Computed values

| Crystal | Space group | Theory | Remark | Energy of mixing from MgPdGa and MgNiGa in the P-62m structure [meV/atom] |
|---|---|---|---|---|
| Mg3NiPd2Ga3 | P-62m | PBEsol | doubtful: the cell and its end members may not have kept one structure | -21.31 |